Calculated properties

[rev-vdW-DF2 + harmonic transition-state theory] inward transport of nitrogen atoms at the (111)-oriented iridium surface, 3 N adatoms per cell (5.2 per nm²), the least tightly bound one going from its lowest-energy absorbed state up to 2.15 Å deep to the lowest-energy one 2.15–4.3 Å deep, the rest staying on the surface (remark: not checked against measurements): log₁₀[k(200 °C)/s⁻¹] = -18.2, log₁₀[k(300 °C)/s⁻¹] = -12.7, log₁₀[k(400 °C)/s⁻¹] = -8.8